Simulation summary

DFT-r2SCAN gives the (111) surface plane of YZr3N [Pm-3m, no. 221] a surface energy γ of 1.30 J/m2.
DFT-r2SCAN gives the (201) surface plane of Sr2MnSi2O7 [P-421m, no. 113] a surface energy γ of 1.05 J/m2.
HSE06, as a correction to r2SCAN+rVV10 predicts that the (110) surface plane of ordered Mg0.25Cd0.25Zn0.5S [I-42m, no. 121] (remark: from the mean of two faces 0.5 eV apart) has an ionisation energy calculated with HSE06 of 6.86 eV and a depth of the HSE06 conduction band minimum below the vacuum level of 3.60 eV.
HSE06+D3 gives PbTe3 [P-421m, no. 113] a volume of 29.6 Å3/atom.